According to DFT (r2SCAN), a beryllium–silicon defect pair (Be_In–Si_In) in zincblende InP (charge state 0) (remark: such values missed their lab check, which had only other elements; one k-point can split like atoms by about 0.3 eV) has an initial-state In 3d BE shift vs. pristine bulk (one atom, 4.6 Å from defect center) of -0.06 eV, an initial-state chemical shift of the In 3d binding energy with respect to the defect-free host, averaged over 2 atoms located 5.4 Å from the center of the defect of -0.08 eV and an initial-state In 3d BE shift vs. pristine bulk (one atom, 6.2 Å from defect center) of 0.23 eV.